First-principles data

weberite-type Ba2U2O7, at 300 K
functional: r2SCAN+U
cubic-to-harmonic force ratio in percent at classical thermal displacements: 15
percent of heat-carrying phonon scattering due to four-phonon processes: 20
off-diagonal contribution to lattice thermal conductivity in percent: 31

YAlTeO6 in P-31c, at 600 K
functional: r²SCAN
cubic-to-harmonic force ratio in percent at classical thermal displacements: 17
percent of heat-carrying phonon scattering due to four-phonon processes: 5
off-diagonal contribution to lattice thermal conductivity in percent: 9

Ga5 P3 Se3 in Pmm2, at 300 K
functional: r²SCAN
cubic-to-harmonic force ratio in percent at classical thermal displacements: 16
percent of heat-carrying phonon scattering due to four-phonon processes: 14
off-diagonal contribution to lattice thermal conductivity in percent: 1

Co1 Mn1 O4 in Pmc21, at 600 K
functional: r2SCAN+U+rVV10
cubic-to-harmonic force ratio in percent at classical thermal displacements: 18
percent of heat-carrying phonon scattering due to four-phonon processes: 8
off-diagonal contribution to lattice thermal conductivity in percent: 1

Ge1 O6 Te1 Zn1 in P312, at 300 K
functional: r²SCAN
cubic-to-harmonic force ratio in percent at classical thermal displacements: 12
percent of heat-carrying phonon scattering due to four-phonon processes: 13
off-diagonal contribution to lattice thermal conductivity in percent: 3

Ti8GeSi7 in P-1, at 600 K
functional: r²SCAN
cubic-to-harmonic force ratio in percent at classical thermal displacements: 18
percent of heat-carrying phonon scattering due to four-phonon processes: 3

In2 Pb1 S4 in Pnma, at 300 K
functional: r²SCAN
cubic-to-harmonic force ratio in percent at classical thermal displacements: 19
percent of heat-carrying phonon scattering due to four-phonon processes: 17
off-diagonal contribution to lattice thermal conductivity in percent: 35

KZnCrF6 in P-31c, at 300 K
functional: r2SCAN+U
cubic-to-harmonic force ratio in percent at classical thermal displacements: 20
percent of heat-carrying phonon scattering due to four-phonon processes: 13
off-diagonal contribution to lattice thermal conductivity in percent: 14

B1 Fe1 in Cmcm, at 300 K
functional: r²SCAN
cubic-to-harmonic force ratio in percent at classical thermal displacements: 14
percent of heat-carrying phonon scattering due to four-phonon processes: 4
off-diagonal contribution to lattice thermal conductivity in percent: 0.00

wurtzite CdSe in P63mc, at 300 K
functional: r2SCAN+rVV10
cubic-to-harmonic force ratio in percent at classical thermal displacements: 24
percent of heat-carrying phonon scattering due to four-phonon processes: 45
off-diagonal contribution to lattice thermal conductivity in percent: 1

Al2GeO4F2 in Pnma, at 600 K
functional: r²SCAN
cubic-to-harmonic force ratio in percent at classical thermal displacements: 18
percent of heat-carrying phonon scattering due to four-phonon processes: 5
off-diagonal contribution to lattice thermal conductivity in percent: 11

YSAG (Y3Sc2Al3O12), at 300 K
functional: r²SCAN
cubic-to-harmonic force ratio in percent at classical thermal displacements: 14
percent of heat-carrying phonon scattering due to four-phonon processes: 3
off-diagonal contribution to lattice thermal conductivity in percent: 20

CdI2-type VCl2, at 600 K
functional: r2SCAN+U+rVV10
cubic-to-harmonic force ratio in percent at classical thermal displacements: 29
percent of heat-carrying phonon scattering due to four-phonon processes: 27
off-diagonal contribution to lattice thermal conductivity in percent: 1

distorted antiperovskite Ca3AsN, at 600 K
functional: r²SCAN
cubic-to-harmonic force ratio in percent at classical thermal displacements: 22
percent of heat-carrying phonon scattering due to four-phonon processes: 22
off-diagonal contribution to lattice thermal conductivity in percent: 33

Mg1 O5 Ti2 in C2/c, at 600 K
functional: r²SCAN
cubic-to-harmonic force ratio in percent at classical thermal displacements: 21
percent of heat-carrying phonon scattering due to four-phonon processes: 11
off-diagonal contribution to lattice thermal conductivity in percent: 29

O4 Rh1 Sc1 Zn1 in Imma, at 300 K
functional: r²SCAN
cubic-to-harmonic force ratio in percent at classical thermal displacements: 17
percent of heat-carrying phonon scattering due to four-phonon processes: 6
off-diagonal contribution to lattice thermal conductivity in percent: 1

Lu2 O7 Si2 in C2/m, at 300 K
functional: r²SCAN
cubic-to-harmonic force ratio in percent at classical thermal displacements: 13
percent of heat-carrying phonon scattering due to four-phonon processes: 12
off-diagonal contribution to lattice thermal conductivity in percent: 2

Li2 O7 P2 Pd1 in Imma, at 300 K
functional: r²SCAN
cubic-to-harmonic force ratio in percent at classical thermal displacements: 14
percent of heat-carrying phonon scattering due to four-phonon processes: 14
off-diagonal contribution to lattice thermal conductivity in percent: 7

F4 Na1 V1 in P21/c, at 300 K
functional: r2SCAN+U
cubic-to-harmonic force ratio in percent at classical thermal displacements: 21
percent of heat-carrying phonon scattering due to four-phonon processes: 22
off-diagonal contribution to lattice thermal conductivity in percent: 31

Cr2 Te4 Zn1 in Fd-3m, at 300 K
functional: r2SCAN+rVV10
cubic-to-harmonic force ratio in percent at classical thermal displacements: 18
percent of heat-carrying phonon scattering due to four-phonon processes: 6
off-diagonal contribution to lattice thermal conductivity in percent: 2

Mg2 Mn1 O6 Sb1 in P1, at 600 K
functional: r2SCAN+U
cubic-to-harmonic force ratio in percent at classical thermal displacements: 20
percent of heat-carrying phonon scattering due to four-phonon processes: 8
off-diagonal contribution to lattice thermal conductivity in percent: 11

Ag1 Ge1 In1 S4 in I-4, at 300 K
functional: r2SCAN+rVV10
cubic-to-harmonic force ratio in percent at classical thermal displacements: 19
percent of heat-carrying phonon scattering due to four-phonon processes: 24
off-diagonal contribution to lattice thermal conductivity in percent: 4

Au1 F5 Pd1 in P-1, at 300 K
functional: r²SCAN
cubic-to-harmonic force ratio in percent at classical thermal displacements: 21
percent of heat-carrying phonon scattering due to four-phonon processes: 24
off-diagonal contribution to lattice thermal conductivity in percent: 14

ZnIn2Te3S in P1, at 300 K
functional: r2SCAN+rVV10
cubic-to-harmonic force ratio in percent at classical thermal displacements: 21
percent of heat-carrying phonon scattering due to four-phonon processes: 12
off-diagonal contribution to lattice thermal conductivity in percent: 1